First-principles data

Zr$_2$TcRu (No. 225), (110) face by the study of adsorption in HSE06 (starting from r²SCAN's structures) => E$_{ad}$ of H using HSE06 -1.334 eV
CaZn2F6 (Pbcn), (110) surface by r²SCAN => surface energy per unit area 0.71 J/m²